DFT results

crystal & symmetry & system & method & result \\
\hline
KNaTa$_{2}$O$_{6}$ & Fm$\bar{3}$m & - & DFT-r2SCAN & shear modulus 129.2 GPa; Young's modulus 322 GPa \\
3R-NbS$_{2}$ & - & - & r2SCAN+rVV10 & net magnetic moment 0.00 μB per atom \\
KFeSb$_{2}$O$_{5}$ & C2 & - & r2SCAN+U & net magnetic moment 0.00 μB per atom \\
KCuMn$_{2}$O$_{6}$ & C2/m & gap: HSE06, wavelength: 589, thickness: 500 & r2SCAN+U with independent particles and HSE06's gap, at long wavelengths & long-wave refractive index by independent particles 2.20; long-wave birefringence by independent particles 0.399 \\